DFT results

We ran ωB97M(2) with measured sublimation enthalpies and rev-vdW-DF2's formation energy of the solid on the net deposition reaction Ti(C₆H₆)₂ (g) + 4 SiH₂I₂ (g) -> TiSi₂ (s) + 2 C₆H₆ (g) + 2 SiI₄ (g) + 4 H₂ (g) (remark: the same calculation in ωB97M-V missed its lab check) and found that its 298 K reaction enthalpy is -2.04 eV.